r2SCAN run on tetragonal SrFeCoSi2 in I-4m2 finished: ΔEf = -0.34 eV atom⁻¹